Calculated properties

Compound	Symmetry	System	Theory	Remark	Highest phonon wavenumber at q = 0 (without LO–TO splitting) [cm^-1]
cubic Li$_3$Sb	Fm$\bar{3}$m	+0.8% isotropic strain within the (001) plane	DFT-PBEsol	without LO-TO splitting	340